First-principles data

formula, system, theory, remark, result
Zr on one Ti site 2.2 Å below the TiN(100) surface, -, RPBE on rescaled rev-vdW-DF2 geometries, the same calculation in rev-vdW-DF2 missed its lab check on pure metals, substitutional energy of Zr at the Ti site (μ_Zr and μ_Ti from the pure solids) 0.63 eV; E_segr from a like site at 4.2 Å depth to this site (negative if exothermic) 0.19 eV
Sb_Ta substitutional defect in amorphous Ta₅₀Si₂₀N₃₀, mean over sites, RPBE on r²SCAN geometries, not checked against measurements; a learned potential made the glass, substitution energy with bulk Sb and bulk Ta as reference states 2.84 eV